DFT results

| Formula | Space group | System | Method | Remark | Result |
|---|---|---|---|---|---|
| AgCu₂Pd | P4/mmm, tetragonal | - | r²SCAN | - | lowest optical phonon at the zone centre (negative if imaginary) 119.0 cm⁻¹ |
| ZnAuRhNb | I-4m2, tetragonal | - | PET-OMat-S (machine-learned potential) | - | lowest optical phonon at the zone centre (negative if imaginary) 105.3 cm⁻¹ |
| SrIr2In9 | P6/mmm | - | MACE-MPA-0 (machine-learned potential) | - | lowest optical phonon at the zone centre (negative if imaginary) 22.86 cm⁻¹ |
| Fe₄RuV₅ | P4/mmm, tetragonal | - | SevenNet-l3i5 (machine-learned potential) | - | lowest optical phonon at the zone centre (negative if imaginary) 37.45 cm⁻¹ |
| ludlockite Fe₄PbAs₁₀O₂₂ | - | biaxial ε∥ = +0.5%, (001) plane | r2SCAN+rVV10 | not the ground state | lowest optical phonon at the zone centre (negative if imaginary) 37.14 cm⁻¹ |
| double perovskite NbLa₂LiO₆ | - | - | SevenNet-0 (machine-learned potential) | - | lowest optical phonon at the zone centre (negative if imaginary) 60.20 cm⁻¹ |
| CuGe2As3 | Imm2 | - | PET-OMat-S (machine-learned potential) | - | lowest optical phonon at the zone centre (negative if imaginary) 61.43 cm⁻¹ |
| PtNi3Cu2 | P-3m1 | - | GGA-PBEsol | - | lowest optical phonon at the zone centre (negative if imaginary) 88.35 cm⁻¹ |
| MoRb₄S₄ | P-43m, cubic | - | MACE-MPA-0 (machine-learned potential) | - | lowest optical phonon at the zone centre (negative if imaginary) 23.74 cm⁻¹ |
| SrBa₂S₃ | P-3m1, trigonal | - | GGA-PBEsol | - | lowest optical phonon at the zone centre (negative if imaginary) 67.97 cm⁻¹; mean electronic relative permittivity 4.987; long-wavelength refractive index (mean over directions) 2.233; birefringence (extraordinary less ordinary index) 0.004 |
| C₂F₆Hg₂O₆S₂ | P-1, triclinic | at 6 gigapascals | SevenNet-0+D3(BJ) (machine-learned potential) | - | lowest optical phonon at the zone centre (negative if imaginary) 34.16 cm⁻¹ |
| Au₂Ta | Cmmm, orthorhombic | - | SevenNet-0 (machine-learned potential) | - | lowest optical phonon at the zone centre (negative if imaginary) 38.35 cm⁻¹ |
| Ga₂NiCoZr₈ | P422, tetragonal | - | GGA-PBEsol | - | lowest optical phonon at the zone centre (negative if imaginary) 78.08 cm⁻¹ |
| Zn₂KF₅ | Immm, orthorhombic | - | PET-MAD-S 1.6 (machine-learned potential) | - | lowest optical phonon at the zone centre (negative if imaginary) 16.26 cm⁻¹ |
| AlLaCaS₄ | P2₁/m, monoclinic | - | PET-MAD-S 1.6 (machine-learned potential) | - | lowest optical phonon at the zone centre (negative if imaginary) -69.51 cm⁻¹ |
| In₃YLa₂S₆ | C2/m, monoclinic | - | SevenNet-0 (machine-learned potential) | - | lowest optical phonon at the zone centre (negative if imaginary) 25.95 cm⁻¹ |